First-principles data

* clean tungsten (110) surface, tetrakis(dimethylamido)hafnium adsorbed on a full inhibitor layer of (dimethylamino)trimethylsilane (bound by SiMe3(NMe2) → SiC5H14N* + ½ H2; 2.0 per nm²), less one molecule per cell,, 1.48 nm² supercell: r2SCAN+rVV10 shortest adsorbate–surface Hf–W distance (Hf of the adsorbate, W of the surface) 2.97 Å, Hf height of the precursor above the pristine layer's top heavy atom -2.2 Å, sum of the Bader net atomic charges over the adsorbed molecule -0.47 e